DFT results

r2SCAN+rVV10 predicts that Co1 Cs2 Pd2 Se4 (Fmmm) has an electron mass (along a) of 0.55 m_e, an electron mass (along b) of 2.1 m_e and an electron mass (along c) of 3.5 m_e. r2SCAN+rVV10 gives Cd2 I1 P2 Sb1 (C2/c) a nearest neighbours (P–P) of 2.19 Å, a nearest neighbours (Sb–P) of 2.53 Å, a nearest neighbours (Cd–P) of 2.57 Å and a nearest neighbours (Cd–I) of 3.00 Å. r²SCAN gives matsubaraite (Sr4Ti5Si4O22) (C2/m) an electrons per atom (filled shells, Ti 3d) of 1.9, a band centre from the valence band top (filled shells, Ti 3d) of -3.30 eV, an electrons per atom (filled shells, Si 3p) of 0.9, a band centre from the valence band top (filled shells, Si 3p) of -4.15 eV, an electrons per atom (filled shells, O 2p) of 5.1 and a band centre from the valence band top (filled shells, O 2p) of -2.45 eV. HSE predicts that B2 Ca1 Ge1 O6 (C2/c) has a calculated band gap of 6.49 eV. r2SCAN+rVV10 gives BaPdZnSb2 (P4/nmm) a field gradient Vzz (Ba) of 4.12 ×10²¹ V/m², a field gradient's asymmetry (Ba) of 0.00, a quadrupole coupling size (Ba) of 23.5 MHz, a highest NQR line (Ba) of 11.8 MHz, a field gradient Vzz (Pd) of -2.99 ×10²¹ V/m² and a field gradient's asymmetry (Pd) of 0.00. r²SCAN gives Bi2 F11 Zn1 (Ibam) an electrons per atom (filled shells, Bi 6s) of 1.2, a band centre from the Fermi level (filled shells, Bi 6s) of -9.13 eV, an electrons per atom (filled shells, Bi 6p) of 0.8, a band centre from the Fermi level (filled shells, Bi 6p) of -5.47 eV, an electrons per atom (filled shells, Zn 3d) of 9.9 and a band centre from the Fermi level (filled shells, Zn 3d) of -4.70 eV. r²SCAN gives SrRhZnSn2 (P4/nmm) a volume of 23.3 Å³ per atom. r²SCAN gives Bi2 Ga1 Sc6 (P-62m) an electrons per atom (filled shells, Bi 6s) of 1.6, a band centre from the Fermi level (filled shells, Bi 6s) of -11.78 eV, an electrons per atom (filled shells, Bi 6p) of 4.0 and a band centre from the Fermi level (filled shells, Bi 6p) of -3.38 eV. r2SCAN+rVV10 shifted to the HSE06 gap gives Br6 Cs1 Cu1 Tc1 (P312) a refractive index at long wavelengths of 2.21, an electronic permittivity of 4.88, a refractive index at 589 nm of 1.75, a birefringence at long wavelengths of 0.423, a birefringence at 589 nm of 0.437 and an onset of direct absorption at 1 per μm of 1.44 eV. r2SCAN+rVV10 predicts that Ba2 P3 Pd1 (P2_1/c) has a states at the Fermi level of 0.40 per eV per atom. r²SCAN gives Ca1 N1 Pd1 (P4_2/mmc) a nearest neighbours (Pd–N) of 1.91 Å and a nearest neighbours (Ca–N) of 2.57 Å. r²SCAN predicts that Cu6 Sb5 Sr2 (I4/mmm) has a density of 6.85 g/cm³. r²SCAN gives Ge4 La5 (Pnma) a log moment slope with log volume of 0.51 and a hydrostatic bulk modulus of 56.3 GPa. r²SCAN gives NiPdZnIn (F-43m) an absorption of a small sphere in water (400 to 700 nm) of 26 μm²/μm³ and an absorption of a small sphere in water (700 to 1350 nm) of 6.8 μm²/μm³. r²SCAN predicts that PtAg4Au (P4/mmm) has a plasma frequency of 7.43 eV, a rms Fermi velocity of 10.6 ×10⁵ m/s, a resistivity times mean free path of 10.0 ×10⁻¹⁶ Ω m², a lowest plasma frequency of 6.67 eV, a highest plasma frequency of 7.79 eV and a resistivity times mean free path along best axis of 8.92 ×10⁻¹⁶ Ω m². r²SCAN predicts that Al2 Ba1 Sn2 (P4/nmm) has a wavelength (dip in reflectance) of 690 nm and a reflectance (dip in reflectance) of 53 %.